DFT results

gas-phase ion-pair formation e⁻ + GaCl(OiPr) → Ga(OiPr)⁺ + Cl⁻ + e⁻ by ωB97M-V//ωB97X-D3(BJ) (remark: not checked against measurements) → thermochemical threshold at 0 K 7.36 eV
amorphous Si3N4 with 4.3 NH2 and 4.3 NH per nm², reaction N-H* + WCl5 → N-WCl4* + HCl, 1.16 nm² cell, gas at 10 Pa by transition-state theory on HSE06-D3(BJ)//r²SCAN+rVV10 (remark: r2SCAN+rVV10 missed its lab check on sticking probabilities; its edge-sharing tetrahedra may be unusually reactive; one patch of a glass that a learned potential made; other bonds change too; the slab has a lower form) → common logarithm of the rate coefficient for the reverse process (per second) at 250 °C 3.9, log10 of the reaction probability per surface collision at 250 °C 0.0
the reaction WF5* + AlH3F* → WHF5* + AlH2F* on W(110) by RPBE//rev-vdW-DF2 (remark: only an estimate, as no saddle converged; further bonds break past the saddle) → E_act vs. separately adsorbed reactants 1.12 eV
vacuum-separated Hf0.5Zr0.5O2 (100) slab containing 6 cation planes and constructed from the antipolar orthorhombic structure (space group Pbca), indexed on a 10.0 × 5.2 × 5.1 Å cell, Hf and Zr in alternate planes, with 3 H2O taken up on each face per 27 Å² cell by one-shot HSE06 on r²SCAN+rVV10 orbitals and geometries (remark: the same calculation in r2SCAN+rVV10 missed its lab check) → E_surf (mean of both faces, relative to the crystal and free H2O at 0 K) -0.29 J m-2, [E(slab + n H2O) − E(bare slab) − n E(H2O)]/n -1.182 eV
isolated neutral Tl–Bi diatomic system, lowest electronic state found, relative to the separate atoms by scalar-relativistic Hartree-Fock (remark: not checked against measurements) → E_int at R = 0.45 Å 8612.9 eV, E_int at R = 0.5 Å 6052.6 eV, E_int at R = 0.6 Å 3261.3 eV, E_int at R = 0.7 Å 1889.1 eV, E_int at R = 0.8 Å 1136.3 eV, E_int at R = 0.9 Å 706.9 eV
NaTl-type LiZn (Fd-3m) by r2SCAN (remark: not checked against measurements) → area fraction of open FS sheets 87 %, contribution of closed hole sheets to the total Fermi surface area 13 %
amorphous In-Ga-Zn oxide (In:Ga:Zn = 1:3:6), Zn atom (neighbours O at 1.96, 2.00 and 2.12 Å; H at 1.57 Å; nearest metal Zn at 2.73 Å; 1.57 Å from the defect) at an O vacancy holding two H (charge 0; as two H on metals; the missing O was bonded to 1 Ga and 3 Zn; nearest metals Zn at 2.0 Å, Zn at 2.1 Å, Ga at 2.6 Å, Zn at 2.8 Å and Zn at 3.3 Å) by HSE06 ΔSCF on r²SCAN geometries (remark: not checked against measurements; a learned potential made the glass) → Zn 2p core-level shift (CLS) from the mean Zn binding energy in the pristine film 0.76 eV
the reaction MoO2I2* → MoO2I* + I* on Mo(110) precovered with 8.9 C per nm², 1.12 nm² cell by optB88-vdW//rev-vdW-DF2 (remark: the same calculation in rev-vdW-DF2 missed its lab check on clean surfaces' barriers; the layer has a lower arrangement that the search missed; the surface itself rearranges; the layer rearranges into a higher form than its reference, and a lower one may exist; may include a further rebuilding of the surface; the clean surface's value is doubtful; the top lies below the separated reactants or products) → change in transition-state energy from the clean surface, with both energies relative to the gas -0.74 eV
gas-phase dissociative ionization e⁻ + InMe2(CH2SiMe3) → InMe(CH2SiMe3)⁺ + CH3 + 2 e⁻ by PBE0-D3(BJ)//ωB97X-D3(BJ) (remark: not checked against measurements) → thermochemical threshold at 0 K 8.18 eV
iridium (Fm-3m), interstitial boron at an intrinsic stacking fault on the (111) plane by PBEsol on r²SCAN geometries (remark: not checked against measurements) → ΔE_seg, most favourable site in the fault, negative values favouring segregation 0.260 eV, segregation energy at the lowest-energy site near the fault (negative = bound) 0.022 eV
gas-phase dissociation SiCl3(NiPr2)⁺ → SiCl3 + NiPr2⁺ (rearranged) by ωB97M-V//ωB97X-D3(BJ) (remark: not checked against measurements) → 0 K dissociation energy 1.05 eV
gas-phase negative ion formation via e⁻ + RhCl2Br → RhCl2⁻ + Br by CCSD(T)//ωB97X-D3(BJ) (remark: not checked against measurements; a ground state's spin is unsure) → thermochemical threshold at 0 K -1.74 eV
bare TiN(100) slab, reaction MoO2Cl2 → MoO2Cl* + Cl* at a full inhibitor layer of thiophene (bound by thiophene → C4H3S* + ½ H2; 3.9 per nm²), less one molecule per cell,, 1.78 nm² cell, gas at 10 Pa by transition-state theory on r²SCAN+rVV10 (remark: not checked against measurements; its electronic state is in doubt; the inhibitors move aside, over an unknown barrier; the product can fall back, so it assumes a further step that takes 1 s; with estimated vibrations) → log10 of the net rate per site in s⁻¹ at 250 °C, for this reaction in the absence of competing ones -2.7, log10 of the net rate per site in s⁻¹ at 400 °C, for this reaction in the absence of competing ones -1.9, log10 of the net rate per site in s⁻¹ at 550 °C, for this reaction in the absence of competing ones -1.3
amorphous In-Ga-Zn oxide (In:Ga:Zn = 10:1:1), O atom (neighbours In at 2.01 Å (which has 5 O), Ga at 2.04 Å (5 O), In at 2.12 Å (6 O), In at 2.20 Å (5 O)), defect-free, quenched sample 3, 1 eV broadening, energy scale calibrated to ZnO's measured peak by r²SCAN with a full core hole (remark: such values missed their lab check; a learned potential made the glass) → O K-edge absorption onset at a cross section of 0.25 Mb 531.91 eV, centre of gravity of the oxygen K-edge X-ray absorption spectrum over 528–548 eV 538.93 eV, location of the 1st of 2 maxima in the O K-edge absorption cross-section 533.3 eV, energy of the 2nd of 2 peaks in the O K-edge XANES 539.5 eV
zincblende SiGe (F-43m), B interstitial, an ordered alloy, charge 0, spin 1/2, about Cs symmetry, nucleus: Si with 1 B at 1.95 Å and 3 Ge at 2.38 to 2.45 Å, 3.31 Å from the atom with the most spin by r²SCAN on HSE06 geometries (remark: this charge is never the stable one) → Voronoi spin population of the atom 0.022 electrons
o-ScRuSi by PBEsol (remark: not checked against measurements) → aa component of the squared intraband plasma frequency, (ħω_p,aa)² 5.95 eV², bb component of the squared intraband plasma frequency, (ħω_p,bb)² 15.6 eV², square of the intraband plasma energy along the c axis 10.4 eV²
gas-phase dissociation GaMe(PH3)⁺ → GaMe + PH3⁺ by ωB97M-V//ωB97X-D3(BJ) (remark: not checked against measurements) → 0 K dissociation energy 2.93 eV
reaction ZrCl4* → ZrCl3* + Cl* on Si-terminated ZrSi2(021) (axes c < a < b) by rev-vdW-DF2 (remark: this method puts whole depositions too far uphill) → reaction energy for separately adsorbed reactants and products -0.67 eV
amorphous SiO2 with a surface OH density of 4.1 nm⁻², C atom (bonded to 2 H, N and C; C-N 1.50 Å, C-C 1.52 Å) of intact adsorbed Hf(NEtMe)4, coverage 0.69 per nm² by r²SCAN ΔSCF on r²SCAN+rVV10 geometries (remark: its lab check passed, but had no case like this; one small patch, and a learned potential made the glass; the surface is metastable, as it has a lower form; at best metastable, as a reacted form is lower) → C 1s BE (vs. E_vac of the adsorbate-free surface, one-point calibration to experiment) 291.46 eV
SiHF2 + Cl⁻ channel of DEA to gaseous SiHF2Cl by PBE0-D3(BJ)//ωB97X-D3(BJ) (remark: not checked against measurements) → thermochemical threshold at 0 K 1.37 eV
bare Co(0001), ordered monolayer of the alkyne C14H26 (R-C≡CH → RCC* + ½ H2, R = dodecyl), 5.44 molecules per nm², 2 per cell by rev-vdW-DF2 (remark: not checked against measurements) → energy change per molecule on reaction of the gas with the uncoated surface (negative if energy is released) -2.88 eV, monolayer formation energy per unit area from the uncoated surface and the gas (negative if favourable) -15.7 eV/nm², work function of the unfunctionalized surface 5.23 eV
amorphous Ga-Zn mixed oxide with a molar Ga-to-Zn ratio of 1:1, O atom (bonded to 1 Ga and 2 Zn; 3.27 Å from the defect) at an O vacancy holding one H (charge -1; as H on metal; the missing O was bonded to 2 Ga and 2 Zn; nearest metals Ga at 1.3 Å, Zn at 1.8 Å, Zn at 2.1 Å, Zn at 3.2 Å and Zn at 3.4 Å) by r2SCAN (remark: not checked against measurements; a learned potential made the glass; metals trap two of the electrons, and in HSE06 such forms are almost never as stable as charge +1; without the cell's charged background, about 0.2 eV higher per unit of positive charge; with the core hole its sign may differ) → initial-state oxygen 1s core-electron binding energy minus its mean value in the film without defects -0.94 eV, initial-state contribution to the O 1s binding energy shift, referenced to the same atom with no defect present -0.52 eV
O vacancy in a stack of monoclinic HfO2(001) sandwiched between Ti3AlC(001) electrodes, 6.9 Å from the electrode's outer plane at interface 1, in the monoclinic HfO2, at a site bonded to 4 Hf, 7.5×10¹³ per cm² by HSE06 (remark: one site in one model; includes a false magnetism of the electrode; not checked against measurements) → formation energy with the electron reservoir at the electrode Fermi level and O2 molecules as the atomic reservoir 6.44 eV, E_scav(O), this site → interstitial in the electrode interior (negative = exothermic) 2.45 eV, O scavenging energy, site to pre-existing electrode C vacancy (negative if favorable) 1.18 eV, reaction energy for moving this site's oxygen atom to the nearer interface (negative = exothermic) 1.08 eV
reduced-density amorphous InGaZnO4 (ρ = 5.53 g cm⁻³), O atom (neighbours Ga at 1.90 Å (which has 4 O), Ga at 1.95 Å (4 O), Zn at 2.09 Å (4 O), In at 2.31 Å (4 O); 2.86 Å from the defect) at an O vacancy (charge +2; the missing O was bonded to 1 In and 2 Ga; nearest metals In at 2.1 Å, Ga at 2.6 Å, Ga at 2.6 Å, In at 3.3 Å and Zn at 3.4 Å) by HSE06 on r²SCAN geometries (remark: such values missed their lab check; a learned potential made the glass; the sign means little, as η is near 1) → nuclear quadrupole coupling constant C_Q of ¹⁷O -2.31 MHz, η (EFG) 0.97